At the HISS level, a C dangling bond (backed by three C, a C on a Si site of the top layer) with added NH2 near the interface of SiO2 on the polar faces of 4H-SiC (model 4) (distance from interface 1 1.1 Å, within 4H-SiC, (0001) Si-face in contact with SiO$_2$) (remark: one site in one model; one charge is only metastable; a lower structure may be missing; the defect moves or rebonds away from this site; a broken-symmetry spin state; its depth differs with its charge; the same calculation in HSE06 missed its lab check) shows a +2/+1 trap level above the valence band edge of 4H-SiC of -0.64 eV.

At the HSE level, interstitial oxygen near the 4H-SiC(0001)/Al$_2$O$_3$ interface (0.4 Å into the amorphous Al2O3 from interface 2, the C face, (000-1), of 4H-SiC against Al2O3, bonded to 3 Si at charge +2, bonded to 2 Al + 1 C at charge -2) (remark: one site in one model; a metastable level; includes a wider rearrangement of the stack; the defect moves or rebonds away from this site; its depth differs with its charge; this method missed its lab check) shows a +2/+1 trap level above the valence band edge of 4H-SiC of 2.03 eV, a +2/+1 defect level measured down from the conduction-band bottom of 4H-SiC of 1.11 eV, an E(+2/+1) − E$_V$, with E$_V$ of amorphous Al$_2$O$_3$ of 4.44 eV, a trap depth below the conduction band of amorphous Al$_2$O$_3$, +2/+1 transition of 0.99 eV, a +1/0 trap level above the valence band edge of 4H-SiC of 1.37 eV and a +1/0 defect level measured down from the conduction-band bottom of 4H-SiC of 1.76 eV.